{"compound": "the gas-phase abstraction ZnCl2 + SiCl3 → ZnCl + SiCl4", "method": "transition-state theory with Eckart tunneling on r²SCAN-D4//ωB97X-D3(BJ)", "log10(k_∞/cm³ molecule⁻¹ s⁻¹) at 100 °C": -15.1, "log10(k_∞/cm³ molecule⁻¹ s⁻¹) at 200 °C": -14.8, "log10(k_∞/cm³ molecule⁻¹ s⁻¹) at 300 °C": -14.6, "log10(k_∞/cm³ molecule⁻¹ s⁻¹) at 400 °C": -14.5}
{"compound": "the reaction Al(EtCp)I* → Al(EtCp)* + I* on Al/Ir-terminated IrAl(110)", "method": "rev-vdW-DF2", "remark": "this method puts whole depositions too far uphill", "energy change of the surface reaction, each species adsorbed on its own [eV]": -0.14}
{"compound": "gas-phase reaction Pt(acac)2 → Pt(acac) + acac", "system": "acac: acetylacetonato", "method": "a collision-limit estimate on ωB97M(2)//PBE0-D3(BJ)", "remark": "not checked against measurements", "log10 of an upper bound on the high-pressure rate constant in s⁻¹ at 200 °C": -30.5, "log10 of an upper bound on the high-pressure rate constant in s⁻¹ at 300 °C": -21.2, "log10 of an upper bound on the high-pressure rate constant in s⁻¹ at 400 °C": -14.7}
{"compound": "alpha-quartz silica", "space_group": "P3_221, #154", "system": "Hf_{Si}–V_{O} complex, charge -1, spin 1/2, about C1 symmetry, nucleus: Si with 3 O at 1.68 Å and 1 Hf at 2.62 Å, 2.62 Å from the atom with the most spin", "method": "DD-PBE0 on HSE06 geometries", "remark": "a lower, rearranged state exists; the isotropic part lacks core polarization", "isotropic part of the ²⁹Si hyperfine tensor [MHz]": 84.7, "anisotropic part b of the silicon-29 hyperfine interaction (where A∥ = a + 2b) [MHz]": -9.26}